Calculated properties

| compound | theory | remark | result |
|---|---|---|---|
| BaSi/Si(111) stack, with interfacial La | r2SCAN with HSE06 band edges | this method failed its lab check | electron barrier height 0.48 eV; hole barrier height 0.64 eV |
| Rh$_{3}$Fe/SiO$_{2}$ interface | r2SCAN | a learned potential made the glass | effective workfunction Φ$_{eff}$ 4.599 eV; Φ$_{m}$,vac (separated metal slab) 4.746 eV; ideal work of separation with unrelaxed surfaces 0.685 J/m^2 |
| KTaO$_{3}$/Ba$_{0.5}$Sr$_{0.5}$Hf$_{0.75}$Ti$_{0.25}$O$_{3}$ interface, coherently strained to (001)-oriented KTaO$_{3}$ | a dielectric-dependent hybrid + SOC | this method failed a lab check: barrier for electrons | conduction band offset ΔE$_{c}$ (positive if lower in KTaO$_{3}$) 0.787 eV |
| tetragonal Ti$_{5}$Te$_{4}$(100) on monoclinic ScAl$_{3}$N$_{4}$(010) [wurtzite (11-20)] | r2SCAN+rVV10 with HSE06 band edges | this method failed a lab check: a barrier's change between two metals on one substrate | electron barrier height 2.13 eV; hole barrier height 2.91 eV |
| film of B1 CdO(100) on orthorhombic RuSb$_{2}$(101) | r2SCAN+rVV10 with HSE06 band edges | - | valence band offset ΔE$_{v}$ (positive if lower in RuSb$_{2}$) -1.42 eV; conduction band offset ΔE$_{c}$ (positive if lower in RuSb$_{2}$) -1.06 eV |
| W(110) on a GaPO$_{4}$(01$\bar{1}$2) substrate | r2SCAN+rVV10 with HSE06 band edges | - | electron barrier height 2.57 eV |
| film of tetragonal BaWO$_{4}$(001) on cubic LaAlO$_{3}$(110) | r2SCAN+rVV10 with HSE06 band edges | - | valence band offset ΔE$_{v}$ (positive if lower in LaAlO$_{3}$) -1.92 eV; conduction band offset ΔE$_{c}$ (positive if lower in LaAlO$_{3}$) -0.58 eV |
| largely disordered AlNi on amorphous HfO2 with 4.5 O/nm² between them | r2SCAN | a learned potential made the glass; this method failed its lab check | effective workfunction Φ$_{eff}$ 3.936 eV |